Computed values

Q: What does BEEF-vdW give for the neutral vanadium vacancy (Vac_V) (8-fold site) in V5P3N in #193 (36 atoms/cell)?
A: The density of states N(E) averaged over approximately EF ± 0.4 eV is 0.809 states/eV per atom.

Task: estimate the r2SCAN+rVV10 result for Te incorporated on the S sublattice (Te_S) in 2H-TaS2 in #194 (1 in every 16 substituted) (remark: doubtful: the cells may differ in a second way, such as a distortion that only some of them made, so their differences needn't come from the stated change).
Answer: density of states N(E) averaged over approximately EF ± 0.4 eV 0.552 states/eV per atom

Task: estimate the PBEsol result for Sc8SnGe3N2 in #38.
Answer: density of states N(E) averaged over approximately EF ± 0.4 eV 0.642 states/eV per atom and mixing enthalpy with respect to I4/mmm Sc4Sn2N and I4/mmm Sc4Ge2N 11.21 meV atom⁻¹

Q: What does r2SCAN-L give for Ti6AlSnC2 in #225?
A: The density of states N(E) averaged over approximately EF ± 0.4 eV is 0.923 states/eV per atom and the mixing enthalpy with respect to Pm-3m Ti3AlC and Pm-3m Ti3SnC is -3.853 meV atom⁻¹.

Q: What does HSE06 give for Pb incorporated on the Al sublattice (Pb_Al) (site 1 of 3) in Mg5Al9 in #166 (1 in every 36 substituted)?
A: The density of states N(E) averaged over approximately EF ± 0.4 eV is 0.362 states/eV per atom.

Q: What does r2SCAN give for a neutral Ru-on-Si antisite (site 3 of 3) in Ru3PtPd2Si3 in Pm (36-atom cell)?
A: The density of states N(E) averaged over approximately EF ± 0.4 eV is 0.655 states/eV per atom.

Q: What does SOGGA give for a neutral Sc antisite on the Ga site (Sc_Ga) in ScZrCu4Ga2 in #187 (32 atoms/cell)?
A: The density of states N(E) averaged over approximately EF ± 0.4 eV is 0.483 states/eV per atom.

Q: What does PBEsol give for a neutral Ge antisite on the Ru site (Ge_Ru) in LaRu2GeP in #107 (25 atoms/cell)?
A: The density of states N(E) averaged over approximately EF ± 0.4 eV is 0.529 states/eV per atom.